DFT results

crystal & space group & system & functional & result \\
\hline
TiWSi & Pnma, orthorhombic & - & r2SCAN meta-GGA & lattice constant a 6.709 Å; lattice constant b 3.365 Å; lattice constant c 8.059 Å \\
Ta2Se & P4/nmm, tetragonal & - & DFT-LDA & density of states within about 0.4 eV of the Fermi level 0.602 states/eV per atom \\
MoVTe4 & Cm, monoclinic & free-standing 2D crystal, 3 monolayers & DFT-LDA & density of states within about 0.2 eV of the Fermi level 0.498 states/eV per atom \\
LiBa2Sr2Bi3O12 & Fmmm & - & HSE06 hybrid DFT & mean electron mass 0.34 electron masses \\